First-principles data

MnFeNi6 in Fm-3m, -2.25% biaxial strain in the (001) plane by MACE-MPA-0 (machine-learned potential) → ΔE vs. the undeformed cell 11.91 meV/atom, direction-averaged in-plane stress σ_ip (positive for tension) -7.903 GPa